Calculated properties

MgCr4S8 (R3m), +1.5% uniaxial strain along [11-20]
functional: DFT (PBE)
mean atomic volume: 18.4 Å³ per atom